| formula | system | method | remark | net W GPC at 400 °C [atoms/nm²] |
|---|---|---|---|---|
| WCl5/HCOOH thermal ALD process for W on W(110) | doses: 10 Pa for 2 s then 100 Pa for 10 s, with 5 s purges | a mean-field microkinetic model on r2SCAN+rVV10//rev-vdW-DF2 (worse than guessing on published processes) | this model missed its lab check; saturation is unsure, as dense layers rebuild the surface; no growth of W, with solid W17O47 favoured; that may be false, as this functional puts deposition too far uphill | 0.00 |